LiYPtSi (No. 216) by LDA => bulk modulus K 123 GPa
Hg3Se2Te (No. 156) by PBEsol => bulk modulus K 47 GPa
Sc3In3TiSe8 (No. 166) by PET-OMAD-S+D3(BJ) (machine-learned potential) => bulk modulus K 44 GPa
InB3P2Sb2 (No. 156) by PET-OMat-S (machine-learned potential) => bulk modulus K 89 GPa